Simulation summary

According to HSE06 ΔSCF on r2SCAN+rVV10 geometries, a Si atom (in ClH2Si; bonded to 2 H and Cl, and to O of the surface) of the adsorbed product of the step O-H* + SiH2Cl2 → O-SiH2Cl* + HCl on hydroxylated alpha-phase Al2O3 (0001) with 15.3 × 10¹⁴ bridging OH groups per cm² (θ = 0.73 nm⁻²) (remark: not checked against measurements; the product may have lower forms) has an EB(Si 2p3/2) − EB(Si 2p3/2, Si bonded to 2 H and 2 Cl in SiH2Cl2 gas) of -2.46 eV.

At the r2SCAN ΔSCF on r2SCAN+rVV10 geometries level, a Si atom (in Cl4HOSi2; bonded to 3 Cl and Si) of the adsorbed product of the step O-Si(SiCl3)Cl2* + H2O → O-Si(SiCl3)Cl(OH)* + HCl (earlier: Si2Cl6 binds at O-H and loses Cl as HCl; SiCl3 = trichlorosilyl) on α-cristobalite SiO2(101) surface with 4.9 single silanol groups per nm² (θ = 0.61 nm⁻²) (remark: not checked against measurements; the product may have lower forms) shows a BE(Si 2p3/2) − BE(Si 2p3/2, Si bonded to 3 Cl and Si in Si2Cl6 gas) of -0.44 eV, an initial-state contribution to the Si 2p3/2 core-level shift relative to Si bonded to 3 Cl and Si in gas-phase Si2Cl6 of 0.00 eV and a Si 2p3/2 final-state shift vs. Si with 3 Cl and one Si as nearest neighbors in Si2Cl6 vapor of -0.44 eV.